{"formula": "substitutional W on the Ti site at the coherent C54 TiSi₂(001)/O-terminated α-quartz SiO₂(0001) interface", "case": "most favourable site, one solute atom every 0.59 nm², surface cells coinciding 1:1, rotation angle 0.1°, SiO₂ strained -2.9%/-3.4%, a-shortest, c-longest axis setting", "xc": "DFT (r2SCAN)", "remark": "an idealized interface, with no sites tried inside the SiO2", "smallest W-Si spacing around the W solute [Å]": 2.53, "smallest W-Ti spacing around the W solute [Å]": 3.13, "Bader charge on the W solute atom [e]": 0.11, "tungsten solute atomic volume from Voronoi analysis [Å³]": 14.0}